DFT results

compound, symmetry, theory, highest polar longitudinal frequency [cm-1]
HfO2, Pbca, r2SCAN, 797
Y2MgHfO6, P2_1/c, r2SCAN, 687
Mg2Cr2O7, P-1, r2SCAN+U and HSE06, 1065
Ba2GdMoO6, C2/m, r2SCAN+U and HSE06, 744
Na3BeAlSi2O8, P2_12_12, r2SCAN, 1121
HgGa2Se2, R-3m, r2SCAN and r2SCAN+rVV10, 246
InGa2Te3, C2/m, r2SCAN and r2SCAN+rVV10, 242
Hf7ZrO16, P1, r2SCAN, 789
SrFe2(PO4)2, P21/c, r2SCAN+U and HSE06, 1162
SrLaGa3O7, Cmm2, r2SCAN, 821
SnOF2, Pca2_1, r2SCAN and r2SCAN+rVV10, 709
Zn4CoO5, P3m1, r2SCAN+U and PBEsol+U, 567